compound, system, method, remark, result
interstitial hydrogen close to the interface of a HfO2/SiO2 bilayer on (001)-oriented Si0.75Ge0.25 biaxially strained to the Si lattice constant, "interface 1 (upper Si0.75Ge0.25(001) against SiO2) + 1.4 Å into a-SiO2, 2 Si bonds at charge +1, 1 Si bonds at charge -1", HISS, one site in one model; its rebonding leaves an atom further out short of a bond; the same calculation in HSE06 missed its lab check, "E(0/-1) − EV, with EV of Si0.75Ge0.25 0.92 eV"
interstitial H near the interface of nitrided SiO2 on Si0.75Ge0.25(110) strained to Si, "0.5 Å into the amorphous SiO2 from interface 1, bonded to 1 N at charge +1, bonded to 1 Si at charge -1", r2SCAN, "one site in one model; one charge is only metastable; the H stays a proton, with its electrons on the stack's own atoms; the same calculation in HSE06 missed its lab check", "E(+1/0) − EV, with EV of Si0.75Ge0.25 1.08 eV"
Fe on Si's site near the interface of pseudomorphic Si0.75Ge0.25 on Si(001), "2.1 Å from interface 1 on the Si0.75Ge0.25 side, site with 4 Si neighbors", HSE06, one site in one model, "E(0/-1) − EV, with EV of Si0.75Ge0.25 0.20 eV; energy from the 0/-1 defect transition level up to the Si0.75Ge0.25 CBM 0.71 eV; energy of the 0/-1 charge transition level above the valence-band maximum of silicon 0.46 eV; E_CBM(Si) − ε(0/-1) 0.67 eV; E(-1/-2) − EV, with EV of Si0.75Ge0.25 0.87 eV; energy from the -1/-2 defect transition level up to the Si0.75Ge0.25 CBM 0.04 eV"